| formula | system | method | remark | result |
|---|---|---|---|---|
| unsupported 6-cation-layer Hf0.5Zr0.5O2 (001) slab cleaved from the monoclinic P21/c phase | Hf and Zr in alternate planes, 2×1 cell, bare, doped with 2 Sc for Hf and 1 O vacancy per 53 Å² cell, dopants in the middle layers | r²SCAN on r²SCAN+rVV10 geometries | not checked against measurements | ΔE_sol for host + bixbyite Sc2O3 → Sc-doped host + monoclinic HfO2 0.652 eV per Sc |
| Ga vacancy with added 2 H near the interface of Si3N4 on the polar faces of Al0.25Ga0.75N | 3.2 Å into the Al0.25Ga0.75N from interface 1, the metal face, (0001), of Al0.25Ga0.75N against Si3N4 | DFT (r2SCAN) | one site in one model; the defect moves or rebonds away from this site; not checked against measurements | energy gained on binding 2 isolated hydrogen atoms, Fermi level at the VBM of Al0.25Ga0.75N 8.66 eV |
| H interstitial close to the Si(111)/SiO2 interface | 0.8 Å into the amorphous SiO2 from interface 2, bonded to 1 O at charge +1, bonded to 1 Si at charge -1 | hybrid DFT (HSE06) | one site in one model; this method missed its lab check | energy of the +1/-1 charge transition level above the valence-band maximum of silicon 0.73 eV; (+1/-1) charge transition level below the CBM of Si 0.39 eV; (+1/-1) charge transition level above the VBM of amorphous SiO2 4.37 eV; E_C − E_t (+1/-1, a-SiO2) 3.10 eV |
| hydrogen-terminated germanium (100)-(2×1) with one hydrogen atom at each end of every dimer | band of the Ge-N stretch of N bonded to two C and Ge (mixed with the symmetric N-C stretch of CH3 bonded to N; one mode per cell) at the reacting site after the step Ge-H* + SiMe3(NMe2) → Ge-NMe2* + SiHMe3, 1.3 nm² cell | r²SCAN+rVV10 | not checked against measurements; the product may have lower forms | infrared intensity I_⊥ (per cell, field perpendicular to the surface plane) 6.9 km/mol |